Relaxed structures from a DFT study of interstitial H in amorphous In-Nb oxide (In:Nb = 5:1)

They can include metastable forms and reference structures, such as a clean host or a free molecule. Learned potentials proposed many of the starting structures, and made any amorphous part.

A periodic cell (HIn50Nb10O100, charge +1), relaxed in r2SCAN:
161
Lattice="12.8532 0 0 0 12.8532 0 0 0 12.8532" pbc="T T T"
O 2.006 8.338 0.015
O 7.55 0.437 0.091
O 9.408 5.775 0.095
O 10.861 11.418 0.117
O 4.048 0.764 0.166
In 8.826 11.694 0.184
In 4.086 5.662 0.386
O 7.856 3.38 0.722
O 1.959 5.287 0.675
O 10.517 8.463 0.73
O 12.12 6.416 1.125
O 6.308 5.703 1.15
O 4.22 3.461 1.383
O 10.706 1.712 1.461
Nb 10.183 6.576 1.507
O 3.036 10.254 1.515
O 1.508 0.641 1.641
O 6.138 8.753 1.614
O 0.445 3.056 1.703
O 0.163 9.44 1.832
In 11.043 10.401 1.901
In 2.662 8.089 1.998
In 1.321 11.377 2.032
In 6.198 3.792 2.067
In 4.979 10.36 2.187
O 9.091 11.196 2.189
In 9.208 2.839 2.267
In 0.638 5.145 2.297
In 2.48 2.449 2.372
O 10.236 4.783 2.438
O 4.118 6.575 2.375
O 8.694 7.264 2.595
O 6.123 11.958 2.705
In 12.371 1.297 2.758
In 6.452 7.057 2.797
O 12.303 11.97 2.885
O 1.317 7.007 3.133
O 7.211 2.26 3.174
O 11.213 6.872 3.602
O 3.709 9.06 3.641
O 3.652 1.247 3.698
In 12.726 8.347 3.671
In 5.683 0.88 3.846
O 2.325 4.181 3.791
O 6.089 4.919 3.84
In 7.947 11.347 3.827
O 11.006 9.695 3.89
O 2.347 11.687 3.921
O 1.097 1.772 4.19
O 12.492 4.424 4.205
In 3.964 5.459 4.169
O 9.477 3.411 4.294
Nb 10.664 5.063 4.381
In 9.606 8.208 4.4
O 11.098 0.958 4.481
O 7.828 9.35 4.542
O 5.79 7.497 4.863
In 11.546 11.743 4.899
Nb 2.316 0.286 4.967
In 7.443 3.338 5.138
O 9.333 6.244 5.175
O 6.861 12.524 5.184
O 0.521 9.461 5.265
Nb 1.178 3.429 5.428
Nb 3.849 8.663 5.438
O 5.301 10.144 5.359
O 5.714 2.229 5.511
O 3.019 6.983 5.501
O 9.473 11.556 5.544
O 0.664 12.543 5.863
In 10.639 2.298 5.984
Nb 6.808 9.018 6.122
O 2.631 2.565 6.176
O 4.449 4.965 6.231
O 10.783 4.473 6.272
O 3.526 12.808 6.384
O 10.183 8.507 6.462
O 8.629 2.145 6.577
O 12.695 2.633 6.586
O 1.157 4.938 6.614
In 5.334 11.796 6.606
In 8.332 0.121 6.671
O 7.609 4.669 6.685
In 6.152 6.104 6.696
O 2.765 9.584 6.694
In 4.563 2.936 7.022
Nb 0.823 9.971 7.004
O 7.656 7.628 7.098
O 5.098 8.264 7.07
O 11.873 11.011 7.058
In 9.824 6.55 7.208
O 7.19 10.379 7.33
In 2.808 5.845 7.374
In 9.906 10.253 7.462
O 6.483 0.238 7.741
In 12.732 0.103 7.826
O 10.855 1.059 7.816
In 12.158 4.323 7.999
O 11.654 6.33 8.222
O 0.408 8.668 8.15
O 1.464 11.383 8.3
O 4.334 11.149 8.388
O 9.078 11.982 8.39
In 8.287 3.779 8.505
O 6.21 3.003 8.568
O 3.54 4.043 8.558
O 1.57 0.993 8.675
O 6.094 6.074 8.822
O 4.195 1.197 8.921
O 8.905 5.87 8.938
O 3.37 7.025 8.948
In 4.337 9.023 8.885
Nb 2.995 12.398 8.931
O 10.399 3.555 9.009
Nb 6.14 1.232 9.297
In 2.136 2.79 9.446
In 7.575 7.456 9.393
O 9.11 9.177 9.355
O 8.194 1.511 9.481
Nb 10.043 0.681 9.554
O 0.664 4.177 9.565
In 12.161 7.73 9.67
In 7.628 10.69 9.679
O 11.562 12.379 9.744
In 4.642 5.277 9.942
O 6.194 9.087 9.907
O 6.407 12.295 10.294
O 2.932 9.385 10.35
In 10.263 4.987 10.625
O 2.988 12.232 10.739
O 8.308 4.05 10.847
O 9.036 12.169 10.842
O 10.648 7.009 10.898
H 8.158 12.6 10.851
In 2.635 7.42 11.007
O 0.582 6.896 11.103
O 10.145 1.657 11.242
O 5.989 1.806 11.216
O 2.976 5.324 11.174
O 11.925 9.39 11.177
O 2.419 2.555 11.505
O 7.664 7.307 11.522
In 12.293 11.535 11.521
In 9.642 8.678 11.572
In 0.951 4.83 11.678
O 0.029 0.785 11.793
In 8.104 2.175 11.822
O 5.421 4.502 11.768
O 11.818 4.184 11.888
O 4.582 7.39 12.044
O 8.029 10.003 12.004
In 4.373 2.705 12.226
In 2.989 10.268 12.206
In 7.412 5.333 12.281
In 6.215 8.747 12.274
In 5.677 12.587 12.28
In 1.985 0.591 12.404
In 11.751 2.271 12.585
O 1.241 11.355 12.638
O 5.084 10.617 12.652
In 12.715 8.141 12.834

A periodic cell (HIn50Nb10O100, charge +1), relaxed in HSE06:
161
Lattice="12.8532 0 0 0 12.8532 0 0 0 12.8532" pbc="T T T"
O 7.519 0.393 0.027
In 12.718 8.124 0.014
O 2 8.309 0.041
O 4.042 0.749 0.128
O 10.817 11.428 0.13
O 9.379 5.804 0.153
In 8.777 11.647 0.176
In 4.081 5.637 0.395
O 7.867 3.346 0.714
O 1.949 5.291 0.676
O 10.469 8.447 0.756
O 12.101 6.418 1.127
O 6.315 5.684 1.154
O 4.242 3.451 1.361
O 10.764 1.784 1.467
Nb 10.17 6.598 1.543
O 3.026 10.208 1.524
O 1.505 0.645 1.638
O 6.095 8.731 1.642
O 0.532 3.092 1.804
O 0.115 9.457 1.826
In 11.003 10.406 1.897
In 2.682 8.061 2.014
In 1.305 11.365 2.007
In 6.21 3.783 2.067
In 4.949 10.346 2.221
O 9.06 11.213 2.187
In 9.244 2.89 2.256
In 0.628 5.174 2.3
In 2.505 2.48 2.358
O 4.108 6.537 2.383
O 10.264 4.81 2.466
O 8.684 7.238 2.655
O 6.092 11.931 2.734
In 12.42 1.318 2.751
In 6.45 7.037 2.807
O 12.296 11.981 2.864
O 1.287 7.037 3.121
O 7.232 2.273 3.174
O 3.695 1.271 3.627
O 11.212 6.887 3.606
In 12.71 8.378 3.676
O 3.695 9.024 3.669
O 6.096 4.918 3.826
In 7.918 11.318 3.822
O 2.433 11.663 3.817
In 5.711 0.886 3.855
O 2.375 4.184 3.87
O 10.962 9.698 3.869
O 1.154 1.766 4.21
O 12.524 4.463 4.22
In 4.009 5.471 4.206
O 9.504 3.436 4.291
Nb 10.712 5.066 4.402
In 9.599 8.201 4.429
O 11.178 0.976 4.506
O 7.824 9.344 4.577
Nb 2.397 0.253 4.845
In 11.514 11.742 4.847
O 5.812 7.472 4.888
In 7.48 3.323 5.14
O 6.845 12.504 5.174
O 9.445 6.252 5.266
O 0.415 9.492 5.293
Nb 1.26 3.416 5.42
O 5.277 10.119 5.358
O 5.743 2.245 5.505
O 3.036 6.969 5.525
Nb 3.811 8.672 5.47
O 9.448 11.582 5.503
O 0.772 12.473 5.754
In 10.671 2.302 5.994
Nb 6.772 9.002 6.123
O 2.679 2.605 6.192
O 3.609 12.829 6.224
O 10.869 4.418 6.257
O 4.48 4.958 6.258
O 10.153 8.563 6.484
In 8.309 0.123 6.628
O 8.679 2.117 6.553
O 12.766 2.533 6.609
O 2.67 9.593 6.619
In 5.338 11.764 6.619
O 7.616 4.641 6.688
O 1.165 4.887 6.653
In 6.179 6.085 6.71
In 4.615 2.926 7.049
Nb 0.752 10.113 6.985
O 11.843 11.178 6.983
O 7.623 7.636 7.101
O 5.053 8.291 7.078
In 9.862 6.635 7.274
O 7.135 10.358 7.335
In 2.831 5.825 7.374
In 9.94 10.31 7.438
In 0.023 0.409 7.542
O 6.491 0.223 7.721
O 10.927 1.072 7.915
In 12.189 4.376 7.993
O 11.713 6.401 8.201
O 0.254 8.913 8.197
O 1.475 11.515 8.206
O 9.069 11.982 8.342
O 4.268 11.139 8.356
In 8.31 3.816 8.519
O 6.239 2.991 8.555
O 3.565 4.046 8.573
O 1.614 1.067 8.684
O 6.07 6.085 8.827
O 4.239 1.167 8.859
O 8.884 5.919 8.932
In 4.316 9.025 8.906
Nb 3.009 12.447 8.935
O 10.414 3.692 8.985
O 3.338 7.024 8.953
Nb 6.218 1.22 9.279
In 7.542 7.466 9.4
O 9.074 9.18 9.378
O 8.176 1.478 9.491
In 2.146 2.851 9.478
Nb 10.074 0.507 9.552
O 0.642 4.186 9.594
In 12.177 7.771 9.693
In 7.582 10.665 9.655
O 6.163 9.077 9.921
O 11.436 12.215 9.861
In 4.633 5.291 9.957
O 6.339 12.264 10.251
O 2.928 9.356 10.382
In 10.275 4.996 10.642
O 2.96 12.238 10.715
O 8.928 12.08 10.815
O 8.332 4.052 10.861
O 10.646 7.007 10.884
H 8.096 12.579 10.86
In 2.629 7.399 11.03
O 0.577 6.894 11.108
O 10.092 1.574 11.201
O 5.975 1.796 11.183
O 2.961 5.309 11.176
O 11.942 9.356 11.252
O 2.43 2.539 11.511
O 7.628 7.279 11.521
In 9.593 8.621 11.593
In 12.299 11.472 11.591
In 0.924 4.841 11.699
O 0.019 0.733 11.794
In 8.084 2.152 11.791
O 5.414 4.494 11.764
O 11.808 4.134 11.9
O 4.568 7.365 12.067
O 8.009 9.931 12.07
In 4.383 2.686 12.211
In 2.988 10.229 12.23
In 5.642 12.558 12.231
In 7.41 5.315 12.288
In 6.194 8.721 12.309
In 1.98 0.59 12.401
In 11.669 2.192 12.485
O 1.269 11.347 12.647
O 5.066 10.599 12.654

A periodic cell (HIn50Nb10O100, charge +1), relaxed in r2SCAN:
161
Lattice="12.8532 0 0 0 12.8532 0 0 0 12.8532" pbc="T T T"
O 1.976 8.352 0.014
O 7.591 0.448 0.113
O 9.377 5.825 0.07
In 8.905 11.749 0.117
O 4.066 0.762 0.171
O 10.938 11.454 0.158
In 4.083 5.655 0.389
O 7.859 3.379 0.702
O 1.95 5.299 0.678
O 10.513 8.47 0.731
O 6.314 5.717 1.127
O 12.107 6.412 1.106
O 4.224 3.473 1.367
O 10.706 1.711 1.46
Nb 10.175 6.57 1.498
O 3.032 10.24 1.507
O 1.514 0.633 1.644
O 0.449 3.053 1.695
O 6.129 8.78 1.676
O 0.152 9.441 1.845
In 11.033 10.403 1.923
In 6.208 3.795 2.04
In 2.656 8.063 1.979
In 1.31 11.366 2.019
O 9.083 11.203 2.153
In 9.192 2.818 2.259
In 0.626 5.142 2.295
In 4.937 10.372 2.254
In 2.483 2.449 2.355
O 10.226 4.774 2.409
O 4.116 6.557 2.384
O 8.687 7.262 2.586
O 6.101 11.964 2.723
In 12.367 1.297 2.755
In 6.441 7.043 2.8
O 12.307 11.975 2.9
O 1.304 6.998 3.121
O 7.202 2.268 3.165
O 11.218 6.856 3.594
O 3.662 9.046 3.64
O 3.653 1.254 3.679
In 12.734 8.347 3.694
O 2.325 4.163 3.797
O 6.1 4.92 3.819
In 7.949 11.349 3.806
In 5.688 0.888 3.869
O 11.015 9.682 3.911
O 2.379 11.663 3.892
O 1.095 1.755 4.189
O 12.485 4.389 4.188
In 3.975 5.427 4.177
O 9.467 3.407 4.283
Nb 10.664 5.041 4.354
In 9.599 8.188 4.383
O 11.095 0.981 4.488
O 7.828 9.343 4.529
O 5.74 7.494 4.847
Nb 2.343 0.262 4.934
In 11.547 11.771 4.898
In 7.427 3.378 5.122
O 9.321 6.215 5.143
O 6.902 12.54 5.186
O 0.633 9.443 5.257
Nb 1.179 3.385 5.417
Nb 3.836 8.618 5.423
O 5.266 10.127 5.358
O 5.709 2.252 5.506
O 3.004 6.943 5.487
O 9.473 11.556 5.523
O 0.689 12.526 5.848
In 10.635 2.292 6.028
Nb 6.793 9.004 6.104
O 2.64 2.578 6.178
O 4.454 4.946 6.248
O 10.799 4.47 6.257
O 3.583 12.812 6.317
O 10.184 8.463 6.449
O 8.603 2.193 6.586
O 12.704 2.571 6.622
O 1.114 4.91 6.604
In 5.388 11.786 6.61
In 8.394 0.147 6.689
O 7.582 4.679 6.697
In 6.128 6.11 6.75
O 2.79 9.473 6.8
Nb 0.8 10.015 7.005
O 11.86 10.989 6.996
In 4.581 2.897 7.065
O 7.658 7.62 7.089
O 5.101 8.223 7.064
In 9.843 6.485 7.168
O 7.178 10.366 7.276
In 2.775 5.799 7.358
In 9.87 10.235 7.363
O 6.529 0.238 7.738
In 12.721 0.205 7.771
O 10.736 0.936 7.767
In 12.195 4.338 7.988
O 11.676 6.346 8.191
O 0.359 8.746 8.177
O 1.509 11.417 8.234
O 4.322 11.173 8.365
O 9.061 11.887 8.378
In 8.34 3.682 8.455
O 1.596 1.033 8.634
O 6.21 3.02 8.597
O 3.539 4.05 8.568
In 4.057 9.032 8.695
O 4.239 1.214 8.864
O 8.913 5.796 8.886
O 6.045 6.231 8.876
O 3.277 7.012 8.927
Nb 3.012 12.454 8.91
O 10.457 3.574 8.975
Nb 6.216 1.218 9.307
In 7.685 7.407 9.364
O 8.995 9.132 9.378
O 8.215 1.502 9.461
In 2.134 2.805 9.47
O 0.686 4.215 9.577
Nb 10.047 0.49 9.675
In 12.145 7.732 9.663
O 11.753 12.424 9.665
In 7.777 10.816 9.82
In 4.637 5.276 9.935
O 5.915 9.41 10.013
O 2.876 9.389 10.345
H 5.485 10.243 10.281
O 6.337 12.265 10.293
In 10.276 4.96 10.593
O 2.983 12.259 10.716
O 8.331 4.037 10.839
O 10.575 7.01 10.826
O 9.294 12.046 10.813
In 2.626 7.429 11.022
O 0.556 6.912 11.11
O 6.01 1.798 11.226
O 2.984 5.347 11.188
O 11.874 9.393 11.175
O 10.159 1.636 11.253
O 2.438 2.56 11.515
O 7.574 7.339 11.47
In 12.31 11.546 11.497
In 9.647 8.689 11.584
In 0.942 4.854 11.686
O 0.045 0.799 11.815
In 8.127 2.149 11.797
O 5.422 4.509 11.75
O 11.813 4.192 11.892
O 8.029 10.018 12.016
O 4.538 7.442 12.128
In 4.395 2.697 12.219
In 7.409 5.325 12.249
In 2.994 10.269 12.204
In 5.724 12.598 12.313
In 2.002 0.589 12.406
In 6.204 8.746 12.375
In 11.759 2.278 12.59
O 5.083 10.628 12.642
O 1.25 11.353 12.627
In 12.7 8.162 12.845

A periodic cell (HIn50Nb10O100, charge +1), relaxed in HSE06:
161
Lattice="12.8532 0 0 0 12.8532 0 0 0 12.8532" pbc="T T T"
In 12.692 8.168 0.02
O 1.966 8.353 0.035
O 7.58 0.406 0.058
O 4.081 0.737 0.109
O 9.333 5.858 0.141
In 8.877 11.704 0.1
O 10.911 11.464 0.162
In 4.066 5.636 0.392
O 7.849 3.348 0.707
O 1.936 5.295 0.664
O 10.478 8.472 0.746
O 6.304 5.693 1.133
O 12.086 6.431 1.113
O 4.229 3.448 1.35
O 10.733 1.786 1.457
Nb 10.16 6.603 1.53
O 3.021 10.242 1.521
O 1.532 0.653 1.624
O 6.103 8.764 1.668
O 0.497 3.085 1.754
O 0.119 9.483 1.841
In 11.015 10.44 1.937
In 6.197 3.785 2.045
In 2.674 8.071 1.991
In 1.303 11.395 2.006
In 4.938 10.374 2.219
O 9.062 11.218 2.151
In 9.209 2.873 2.255
In 0.621 5.17 2.289
In 2.49 2.468 2.374
O 10.234 4.81 2.43
O 4.103 6.55 2.378
O 8.672 7.268 2.626
In 12.39 1.351 2.745
In 6.432 7.035 2.794
O 6.079 11.944 2.76
O 12.303 12.019 2.888
O 1.283 7.036 3.089
O 7.194 2.277 3.17
O 11.206 6.881 3.595
O 3.663 1.26 3.674
In 12.717 8.372 3.678
O 3.678 9.053 3.658
O 2.346 4.187 3.826
O 6.08 4.926 3.807
In 7.936 11.344 3.802
In 5.688 0.889 3.881
O 11.008 9.701 3.909
O 2.329 11.7 3.886
O 1.122 1.793 4.191
O 12.49 4.444 4.202
In 3.991 5.432 4.181
O 9.464 3.444 4.274
Nb 10.675 5.056 4.368
In 9.603 8.202 4.398
O 11.129 1.038 4.478
O 7.847 9.371 4.582
O 5.753 7.514 4.848
Nb 2.336 0.284 4.926
In 11.581 11.847 4.886
In 7.445 3.358 5.118
O 9.374 6.241 5.184
O 6.905 12.532 5.183
O 0.601 9.381 5.301
Nb 1.207 3.415 5.423
Nb 3.867 8.606 5.421
O 5.273 10.114 5.397
O 5.73 2.246 5.517
O 3.042 6.941 5.477
O 9.504 11.613 5.504
O 0.691 12.608 5.84
In 10.676 2.295 6.049
Nb 6.796 9.001 6.131
O 2.65 2.607 6.182
O 10.805 4.464 6.25
O 4.475 4.953 6.26
O 3.596 12.813 6.267
O 10.156 8.493 6.47
O 8.646 2.179 6.571
O 12.729 2.633 6.609
O 1.149 4.932 6.609
In 5.376 11.784 6.611
In 8.381 0.155 6.674
O 7.568 4.652 6.684
In 6.144 6.101 6.763
O 2.781 9.426 6.793
Nb 0.82 9.974 7.015
O 11.906 11.012 6.955
In 4.598 2.91 7.057
O 7.643 7.609 7.093
O 5.105 8.216 7.073
In 9.856 6.522 7.195
O 7.174 10.341 7.304
In 9.92 10.301 7.274
In 2.81 5.806 7.353
O 6.542 0.205 7.73
In 12.747 0.161 7.802
O 10.791 0.936 7.8
In 12.205 4.366 7.975
O 11.676 6.365 8.207
O 0.325 8.774 8.216
O 1.522 11.419 8.187
O 4.295 11.159 8.348
O 9.081 11.869 8.343
In 8.361 3.674 8.423
O 1.612 1.031 8.641
O 6.245 2.972 8.564
O 3.557 4.032 8.577
In 4.052 9.023 8.7
O 4.274 1.165 8.844
O 8.896 5.79 8.869
O 6.034 6.204 8.883
O 3.274 7.007 8.931
Nb 3.02 12.455 8.901
O 10.457 3.61 8.951
Nb 6.24 1.199 9.285
O 8.229 1.466 9.435
In 7.665 7.375 9.382
O 8.952 9.078 9.444
In 2.123 2.815 9.46
O 0.668 4.202 9.581
Nb 10.041 0.433 9.664
In 12.131 7.732 9.699
O 11.744 12.383 9.69
In 7.772 10.777 9.784
In 4.614 5.285 9.948
O 5.892 9.4 10.015
H 5.475 10.233 10.288
O 6.351 12.24 10.262
O 2.89 9.367 10.364
In 10.272 4.946 10.578
O 2.963 12.246 10.681
O 10.561 6.981 10.839
O 9.284 11.999 10.779
O 8.348 4.029 10.867
In 2.617 7.426 11.043
O 0.552 6.919 11.125
O 10.132 1.594 11.222
O 6.022 1.79 11.185
O 2.961 5.349 11.182
O 11.868 9.371 11.215
O 2.468 2.53 11.482
O 7.536 7.303 11.481
In 12.297 11.526 11.524
In 9.607 8.641 11.601
O 5.404 4.498 11.748
In 0.918 4.87 11.682
O 0.039 0.782 11.831
In 8.117 2.131 11.79
O 11.805 4.166 11.875
O 8.008 9.983 12.034
O 4.52 7.42 12.143
In 4.408 2.674 12.202
In 2.976 10.253 12.216
In 7.402 5.303 12.264
In 5.72 12.57 12.255
In 2.004 0.595 12.393
In 6.182 8.724 12.373
In 11.71 2.246 12.528
O 5.064 10.615 12.638
O 1.257 11.362 12.621

A periodic cell (HIn50Nb10O100, charge -1), relaxed in r2SCAN:
161
Lattice="12.8532 0 0 0 12.8532 0 0 0 12.8532" pbc="T T T"
O 9.421 5.8 0.032
O 10.706 11.39 0.047
O 4.114 0.612 0.072
In 8.615 11.735 0.139
In 4.066 5.596 0.346
O 1.945 5.376 0.644
O 7.836 3.542 0.696
O 10.514 8.443 0.701
O 8.487 1.023 0.774
H 7.592 0.952 1.144
O 6.243 5.741 1.11
O 12.126 6.408 1.102
O 4.237 3.403 1.346
O 10.927 1.883 1.489
Nb 10.18 6.549 1.471
O 2.985 10.24 1.51
O 6.118 8.736 1.587
O 1.531 0.614 1.661
O 0.603 3.092 1.722
O 0.1 9.442 1.792
In 10.955 10.413 1.841
In 6.195 3.829 2.046
In 2.65 8.053 1.968
In 1.283 11.347 2.037
In 4.949 10.349 2.127
O 8.999 11.155 2.147
In 9.204 2.75 2.172
In 0.659 5.154 2.298
In 2.528 2.446 2.379
O 10.236 4.763 2.38
O 4.08 6.527 2.36
O 8.676 7.23 2.553
O 6.071 11.944 2.74
In 12.436 1.297 2.773
In 6.436 7.06 2.776
O 12.264 11.958 2.859
O 7.153 2.236 3.105
O 1.283 7.029 3.135
O 11.203 6.84 3.589
In 12.672 8.369 3.635
O 3.692 9.021 3.6
O 3.638 1.231 3.708
O 2.35 4.182 3.844
O 6.112 4.928 3.824
O 10.923 9.671 3.821
In 7.924 11.328 3.831
In 5.666 0.873 3.887
O 2.338 11.66 3.927
O 1.106 1.747 4.231
O 9.459 3.369 4.212
O 12.488 4.385 4.179
In 3.984 5.483 4.193
Nb 10.656 5.012 4.324
In 9.565 8.158 4.362
O 11.128 0.939 4.495
O 7.792 9.311 4.5
O 5.753 7.469 4.833
In 11.515 11.706 4.876
Nb 2.322 0.248 4.98
In 7.448 3.353 5.086
O 9.306 6.183 5.131
O 0.417 9.592 5.175
O 6.878 12.535 5.198
O 5.254 10.147 5.325
Nb 1.205 3.403 5.437
Nb 3.803 8.684 5.411
O 5.7 2.278 5.485
O 2.991 6.983 5.504
O 9.443 11.53 5.521
O 0.681 12.496 5.894
In 10.638 2.263 6.012
Nb 6.756 8.997 6.076
O 2.653 2.581 6.203
O 10.786 4.438 6.224
O 4.45 4.959 6.238
O 10.165 8.457 6.413
O 3.574 12.817 6.362
O 8.602 2.166 6.522
O 12.704 2.585 6.622
O 1.127 4.924 6.619
O 2.676 9.632 6.569
In 5.379 11.778 6.634
In 8.38 0.136 6.694
O 7.571 4.639 6.687
In 6.142 6.097 6.714
Nb 0.752 10.06 6.942
O 5.042 8.269 7.04
O 11.795 11.023 7.03
In 4.614 2.926 7.074
O 7.628 7.628 7.056
In 9.824 6.491 7.16
O 7.124 10.372 7.255
In 2.796 5.831 7.361
In 9.848 10.196 7.427
O 6.497 0.312 7.718
In 12.669 0.184 7.819
O 10.705 0.944 7.777
In 12.181 4.318 7.98
O 0.344 8.728 8.069
O 11.665 6.331 8.187
O 4.279 11.117 8.345
O 1.434 11.395 8.263
O 8.993 11.877 8.387
In 8.271 3.711 8.487
O 3.506 4.046 8.543
O 1.58 1.006 8.634
O 6.134 3.021 8.659
O 6.051 6.13 8.825
O 10.409 3.642 8.949
O 8.874 5.881 8.884
O 3.343 7.02 8.921
In 4.347 9.007 8.894
Nb 2.967 12.39 8.918
O 4.203 1.178 9.003
O 9.105 9.172 9.318
Nb 6.175 1.156 9.366
O 8.201 1.557 9.403
In 7.585 7.48 9.364
In 2.163 2.769 9.488
O 0.651 4.123 9.585
In 12.166 7.765 9.612
Nb 9.943 0.478 9.676
O 11.647 12.397 9.703
In 7.658 10.735 9.8
In 4.656 5.216 9.932
O 6.204 9.098 9.875
O 6.231 12.239 10.219
O 2.885 9.347 10.309
In 10.261 5.037 10.551
O 2.865 12.168 10.706
O 8.329 4.103 10.801
O 10.654 7.043 10.84
O 9.053 12.159 10.828
In 2.638 7.384 10.975
O 2.949 5.277 11.128
O 0.569 6.914 11.054
O 10.179 1.677 11.213
O 11.92 9.402 11.156
O 6.239 1.735 11.341
O 2.511 2.488 11.52
O 7.633 7.273 11.483
In 9.685 8.718 11.543
In 12.235 11.558 11.538
O 5.409 4.421 11.749
In 0.926 4.865 11.66
O 0.058 0.782 11.807
In 8.226 2.272 11.808
O 11.801 4.224 11.871
O 8.017 9.93 11.934
O 4.582 7.285 11.964
In 4.489 2.557 12.219
In 6.18 8.678 12.233
In 2.908 10.249 12.167
In 7.392 5.34 12.264
In 2.017 0.553 12.419
In 5.858 12.369 12.411
In 11.789 2.295 12.518
O 4.967 10.434 12.58
O 1.177 11.335 12.652
In 12.703 8.141 12.812
O 1.995 8.318 12.841

A periodic cell (HIn50Nb10O100, charge -1), relaxed in HSE06:
161
Lattice="12.8532 0 0 0 12.8532 0 0 0 12.8532" pbc="T T T"
O 4.127 0.594 0.021
O 1.988 8.317 0.009
O 9.389 5.836 0.079
O 10.691 11.39 0.06
In 8.595 11.73 0.141
In 4.047 5.586 0.348
O 1.929 5.339 0.623
O 7.824 3.538 0.694
O 10.499 8.445 0.72
O 8.523 1.047 0.756
H 7.638 0.967 1.134
O 6.229 5.728 1.113
O 12.11 6.42 1.103
O 4.245 3.372 1.338
O 10.958 1.949 1.482
Nb 10.167 6.572 1.495
O 2.979 10.243 1.52
O 1.548 0.625 1.647
O 6.094 8.717 1.584
O 0.642 3.105 1.807
O 0.077 9.472 1.795
In 10.939 10.438 1.859
In 6.187 3.824 2.047
In 2.661 8.063 1.983
In 1.272 11.368 2.019
In 4.947 10.34 2.113
In 9.219 2.788 2.151
O 8.986 11.176 2.155
In 0.65 5.169 2.285
O 4.056 6.517 2.349
In 2.547 2.45 2.409
O 10.245 4.793 2.389
O 8.668 7.233 2.583
In 12.458 1.335 2.771
In 6.436 7.049 2.772
O 6.047 11.918 2.765
O 12.262 11.988 2.86
O 7.139 2.235 3.096
O 1.264 7.048 3.096
O 11.187 6.859 3.586
In 12.657 8.373 3.619
O 3.693 9.021 3.615
O 3.641 1.211 3.712
O 6.093 4.936 3.806
O 10.922 9.685 3.825
In 7.907 11.318 3.832
In 5.662 0.869 3.887
O 2.383 4.186 3.885
O 2.292 11.67 3.916
O 9.45 3.399 4.184
O 12.489 4.438 4.186
In 4.001 5.499 4.197
O 1.129 1.754 4.258
Nb 10.666 5.016 4.329
In 9.571 8.168 4.38
O 11.157 0.978 4.49
O 7.801 9.319 4.526
O 5.767 7.474 4.832
In 11.504 11.756 4.872
Nb 2.302 0.234 4.973
In 7.474 3.319 5.08
O 9.357 6.198 5.165
O 0.394 9.482 5.232
O 6.861 12.524 5.191
O 5.248 10.135 5.336
Nb 3.8 8.689 5.418
O 5.715 2.278 5.481
Nb 1.249 3.422 5.451
O 3.019 6.986 5.501
O 9.444 11.561 5.506
O 0.671 12.497 5.894
In 10.679 2.254 6.036
Nb 6.744 8.992 6.076
O 2.672 2.614 6.228
O 10.788 4.415 6.205
O 4.474 4.978 6.247
O 3.568 12.798 6.32
O 10.139 8.475 6.431
O 8.642 2.13 6.489
O 2.651 9.619 6.543
O 12.734 2.636 6.613
O 1.165 4.938 6.622
In 5.361 11.766 6.632
In 8.35 0.125 6.677
O 7.553 4.596 6.679
In 6.169 6.088 6.721
Nb 0.732 10.039 6.945
O 5.03 8.285 7.039
O 11.796 11.018 7.009
In 4.649 2.96 7.062
O 7.603 7.63 7.057
In 9.846 6.516 7.178
O 7.127 10.362 7.23
In 2.83 5.841 7.358
In 9.845 10.213 7.418
O 6.49 0.282 7.711
O 10.769 0.955 7.813
In 12.693 0.139 7.854
In 12.192 4.331 7.966
O 0.316 8.767 8.116
O 11.677 6.338 8.19
O 1.439 11.394 8.242
O 4.26 11.109 8.341
O 9.002 11.885 8.363
In 8.281 3.704 8.476
O 1.599 1.001 8.639
O 6.165 2.971 8.626
O 3.538 4.041 8.556
O 6.04 6.125 8.826
O 10.405 3.682 8.926
O 8.855 5.886 8.858
O 3.336 7.027 8.925
In 4.353 9.005 8.903
Nb 2.966 12.382 8.921
O 4.23 1.126 9.008
Nb 6.181 1.132 9.349
O 9.094 9.175 9.315
O 8.214 1.533 9.382
In 7.577 7.475 9.368
In 2.168 2.777 9.467
O 0.648 4.11 9.576
In 12.16 7.76 9.633
Nb 9.936 0.447 9.661
O 11.641 12.372 9.726
In 7.67 10.716 9.816
In 4.637 5.251 9.95
O 6.204 9.094 9.873
O 6.266 12.232 10.211
O 2.914 9.334 10.337
In 10.25 5.036 10.535
O 2.843 12.152 10.686
O 8.338 4.107 10.814
O 10.618 7.037 10.815
O 9.079 12.128 10.808
In 2.627 7.389 10.99
O 2.924 5.292 11.116
O 0.559 6.925 11.068
O 10.151 1.667 11.177
O 11.905 9.385 11.194
O 6.241 1.747 11.302
O 2.535 2.461 11.483
O 7.588 7.248 11.475
In 0.907 4.877 11.64
In 9.694 8.714 11.559
In 12.219 11.552 11.562
O 5.384 4.421 11.748
O 0.049 0.771 11.836
In 8.211 2.269 11.794
O 11.794 4.204 11.843
O 8.027 9.902 11.938
O 4.564 7.273 11.974
In 4.493 2.543 12.205
In 6.168 8.663 12.235
In 2.906 10.241 12.183
In 7.382 5.333 12.274
In 2.019 0.558 12.409
In 5.872 12.354 12.399
In 11.737 2.272 12.464
O 4.964 10.424 12.584
O 1.182 11.338 12.644
In 12.702 8.149 12.844
